{"formula": "atomic Si adsorbed on Si-terminated MnP-type RhSi(011) (axes b < a < c) precovered with 13.9 F per nm²", "case": "in-plane cell area 1.58 nm²", "xc": "rev-vdW-DF2", "remark": "this method missed its lab check on clean surfaces; the surface itself rearranges; the layer rearranges into a lower form than its reference; the layer has a lower arrangement that the search missed; the search may have missed a lower arrangement of the layer; may include a further rebuilding of the surface; the layer is metastable", "ΔE_f [SiH₄(g)/H₂(g) reference] [eV]": -0.41, "shift in adsorption energy vs. the clean surface (positive if weaker) [eV]": 0.16}
{"formula": "PF₂ adsorbate on Rh(100)", "xc": "r2SCAN+rVV10//rev-vdW-DF2", "remark": "the same calculation in rev-vdW-DF2 missed its lab check", "ΔE_f (vs. HF(g), PH₃(g), H₂(g)) [eV]": -3.44}
{"formula": "O vacancy in the interfacial region of orthorhombic HfO₂(100) on amorphous SiO₂", "case": "0.3 Å into the orthorhombic HfO2 from interface 1, at a site bonded to 2 Hf + 1 Si, Fermi level at the VBM of orthorhombic HfO2, against O2 molecules", "xc": "r²SCAN", "remark": "one site in one model; not checked against measurements", "defect formation energy E_f for q = +2 [eV]": -0.27, "defect formation energy E_f for q = 0 [eV]": 5.62, "defect formation energy E_f for q = -1 [eV]": 9.80, "defect formation energy E_f for q = -2 [eV]": 14.15}
{"formula": "CHOH adsorbed on the (111) surface of iridium precovered with 1.9 hfac per nm²", "case": "1.61 nm² cell, hfac: hexafluoroacetylacetonate", "xc": "r2SCAN+rVV10//rev-vdW-DF2", "remark": "the same calculation in rev-vdW-DF2 missed its lab check on clean surfaces", "ΔE_f (vs. CH₄(g), H₂O(g), H₂(g)) [eV]": 0.75}
{"formula": "CH₂OH* on Mo(321) at an acac precoverage of 1.8 nm⁻²", "case": "1.67 nm² cell, acac: acetylacetonate", "xc": "rev-vdW-DF2", "remark": "this method missed its lab check on clean surfaces; the layer has a lower arrangement that the search missed", "ΔE_f (vs. CH₄(g), H₂O(g), H₂(g)) [eV]": 0.36}
{"formula": "tin substituting for gallium near the interface of amorphous SiO₂ on amorphous InGaZnO₄, model 2", "case": "4.8 Å into the amorphous InGaZnO4 from interface 1, at a site bonded to 5 O, Fermi level at the VBM of amorphous InGaZnO4, against grey Sn and α-Ga", "xc": "HISS", "remark": "one site in one model; a hybrid's energy for a metal is a doubtful reference; not checked against measurements", "defect formation energy E_f for q = +1 [eV]": -1.80}
{"formula": "NH₂NH adsorbed on Ru(0001) precovered with 1.3 cod per nm²", "case": "1.59 nm² cell, cod: 1,5-cyclooctadiene", "xc": "rev-vdW-DF2", "remark": "this method missed its lab check on clean surfaces", "ΔE_f [NH₃(g)/H₂(g) reference] [eV]": 0.38}
{"formula": "CH2 adsorbed on Ru/Si-terminated CsCl-type RuSi(110) precovered with 8.2 CH3 per nm²", "case": "in-plane cell area 0.97 nm²", "xc": "optB88-vdW//rev-vdW-DF2", "remark": "the same calculation in rev-vdW-DF2 missed its lab check on clean surfaces; the surface itself rearranges", "ΔE_f [CH₄(g)/H₂(g) reference] [eV]": 1.63, "shift in adsorption energy vs. the clean surface (positive if weaker) [eV]": 0.32}
{"formula": "SiH₂Cl adsorbed on the Cl-precovered (6.9 nm⁻²), Ni/Si-terminated NiSi(111) surface", "case": "in-plane cell area 1.16 nm²", "xc": "RPBE//rev-vdW-DF2", "remark": "the same calculation in rev-vdW-DF2 missed its lab check on clean surfaces", "ΔE_f (vs. SiH₄(g), HCl(g), H₂(g)) [eV]": -0.13, "shift in adsorption energy vs. the clean surface (positive if weaker) [eV]": 1.05}
{"formula": "AlHCl(ads) on RuAl(110) with Al/Ru termination", "xc": "r2SCAN+rVV10//rev-vdW-DF2", "remark": "the same calculation in rev-vdW-DF2 missed its lab check; the slab's lower magnetic state isn't used", "formation energy with respect to solid Al and gas-phase HCl [eV]": -3.63}
{"formula": "H interstitial near where Al₂SiO₅ meets the (0001) face of GaN", "case": "0.3 Å into the GaN from interface 2, the N face, (000-1), of GaN against Al2SiO5, bonded to 1 N at charge +1, bonded to 1 Si at charge -1, Fermi level at the VBM of GaN, against H2 molecules", "xc": "HSE", "remark": "one site in one model; the H stays a proton, with its electrons on the stack's own atoms; not checked against measurements", "defect formation energy E_f for q = 0 [eV]": 1.73}
{"formula": "vacant O site near the boundary between non-crystalline HfO₂ and non-crystalline Al₂O₃", "case": "1.9 Å from interface 1 in a-Al₂O₃, coordinated by 3 Al, E_F at the a-HfO₂ VBM, chemical potential referenced to O₂ molecules", "xc": "r²SCAN", "remark": "one site in one model; not converged with the cell's size; a lower structure may be missing; not checked against measurements", "defect formation energy E_f for q = +2 [eV]": -0.01}
{"formula": "Ni(cyclo[C(CHCH3)CHCHCHCH])(EtCp) adsorbed on Al-terminated Ni2Al3(10-11)", "xc": "rev-vdW-DF2", "remark": "this method missed its lab check; some starts fell apart, so it may be short-lived", "formation energy relative to Ni(s), CH₄(g) and H₂(g) [eV]": 10.88}
{"formula": "O vacancy near the interface of Al₂O₃/SiO₂ on the Si(001) substrate", "case": "0.9 Å into the amorphous SiO2 from interface 4, the lower (001) face of Si against SiO2, at a site bonded to 2 Si, Fermi level at the VBM of Si, against O2 molecules", "xc": "r²SCAN", "remark": "one site in one model; includes a wider rearrangement of the stack; not checked against measurements", "defect formation energy E_f for q = +2 [eV]": 7.41}
{"formula": "gallium on the silicon site near the interface of Si₃N₄ on polar-face Al₀.₂₅Ga₀.₇₅N", "case": "1.7 Å into the amorphous Si3N4 from interface 1, the metal face, (0001), of Al0.25Ga0.75N against Si3N4, at a site bonded to 4 N, Fermi level at the VBM of Al0.25Ga0.75N, against α-Ga and Si", "xc": "HISS", "remark": "one site in one model; a hybrid's energy for a metal is a doubtful reference; not checked against measurements", "defect formation energy E_f for q = +1 [eV]": 2.73, "defect formation energy E_f for q = 0 [eV]": 3.78, "defect formation energy E_f for q = -1 [eV]": 5.31}
{"formula": "interstitial O near the interface of amorphous Al2O3 on amorphous In3GaZn2O8", "case": "2.9 Å into the amorphous Al2O3 from interface 2, bonded to 2 Al + 1 In at charge +2, bonded to 2 Al + 1 Zn at charge -2, Fermi level at the VBM of amorphous In3GaZn2O8, against O2 molecules", "xc": "HISS", "remark": "one site in one model; includes a wider rearrangement of the stack; not converged with the cell's size; its depth differs with its charge; not checked against measurements", "defect formation energy E_f for q = -2 [eV]": 4.86}
{"formula": "Si(CH3)3 adsorbed on Al/Cu-terminated θ-CuAl2(101)", "xc": "rev-vdW-DF2", "remark": "this method missed its lab check", "ΔE_f (vs. CH₄(g), SiH₄(g), H₂(g)) [eV]": 0.26}
{"formula": "H adatom on Al/Rh-terminated RhAl(110) at an initial Rh adatom coverage of 15.8 nm⁻²", "case": "in-plane cell area 1.01 nm²", "xc": "RPBE//rev-vdW-DF2", "remark": "the same calculation in rev-vdW-DF2 missed its lab check on clean surfaces", "E_form (ref. H₂(g)) [eV]": -0.47, "shift in adsorption energy vs. the clean surface (positive if weaker) [eV]": -0.11}
{"formula": "O interstitial near where HfO₂ meets the (0001) face of GaN", "case": "3.3 Å into the GaN from interface 1, the Ga face, (0001), of GaN against HfO2, bonded to 4 Ga at charge +2, bonded to 2 Ga + 1 N at charge 0, Fermi level at the VBM of GaN, against O2 molecules", "xc": "r²SCAN", "remark": "one site in one model; not checked against measurements", "defect formation energy E_f for q = 0 [eV]": 1.61}
{"formula": "an interstitial N2 molecule in amorphous In-Ga-Zn oxide (In:Ga:Zn = 5:1:6)", "case": "at a site beside a void where it rests at charge 0 as an N2 molecule, with N bonded to no metal, and N bonded to no metal, Fermi level at the conduction band minimum, against N2 gas", "xc": "r²SCAN", "remark": "a learned potential made the glass; not checked against measurements; without dispersion; one site in one model; includes a lasting rearrangement of the glass", "E^f (q = 0) [eV]": 0.92}
{"formula": "V_O in a-Ga-Sn-Zn-O (Ga:Sn:Zn = 1:2:4)", "case": "mean over 3 sites with 1 Ga + 1 Sn + 2 Zn around the O site, Fermi level at the conduction band minimum, against ½O2", "xc": "HSE", "remark": "a learned potential made the glass; not checked against measurements; some of its traps are shallow in r2SCAN, and may ionise in a larger cell", "E^f (q = 0) [eV]": 3.58}
{"formula": "O_i point defect near the interface of a-La₂O₃ on a-SiO₂", "case": "4.4 Å into the amorphous La2O3 from interface 1, bonded to 2 La + 1 Si at charge +2, bonded to 2 La + 1 Si at charge -2, Fermi level at the VBM of amorphous La2O3, against O2 molecules", "xc": "HSE", "remark": "one site in one model; the defect moves or rebonds away from this site; not checked against measurements", "defect formation energy E_f for q = 0 [eV]": -0.24}
{"formula": "Al(iPr-amd)(C2H5) adsorbed on Al/Cu-terminated η2-CuAl(001) (axes b < c < a)", "case": "iPr-amd: N,N'-diisopropylacetamidinate", "xc": "rev-vdW-DF2", "remark": "this method missed its lab check", "E_form using solid Al and CH₄, NH₃ and H₂ gases as references [eV]": 5.12}
{"formula": "H_i point defect near the interface of a-Y₂O₃ on a-SiO₂", "case": "d = 2.0 Å from interface 1 into a-SiO₂, bonding: 1 O (q = +1), 1 Si (q = -1), E_F = VBM of a-Y₂O₃, reference: molecular H₂", "xc": "HISS", "remark": "one site in one model; includes a wider rearrangement of the stack; not converged with the cell's size; not checked against measurements", "defect formation energy E_f for q = -1 [eV]": 3.80}